rev-vdW-DF2 gives CHCHC on Si-precovered (15.3 nm⁻²) Ni-terminated δ-Ni$_{2}$Si(100), b<a<c (surface cell area 1.05 nm²) a closest C(ads)–Si(surf) contact of 1.85 angstrom, a longest intra-adsorbate C-C bond length of 1.47 angstrom and a C–H bond distance in the adsorbate of 1.10 angstrom.
rev-vdW-DF2 predicts that CH3 adsorbed on Si-terminated CoSi2(111) precovered with 0.7 iPr-dad per nm² (1.49 nm² cell, iPr-dad: 1,4-diisopropyl-1,4-diazabutadiene) has a closest C(ads)–Si(surf) contact of 1.91 angstrom and a C–H bond distance in the adsorbate of 1.10 angstrom.